Simulation summary

## β-tantalum (No. 136), dilute Ag impurity
r2SCAN results
Ta-site substitutional solution enthalpy of Ag: 0.80 eV
enthalpy of solution of Ag substituting for Ta at the solubility limit: 0.80 eV
volume change per Ag atom substituting for Ta: -2.9 Å^3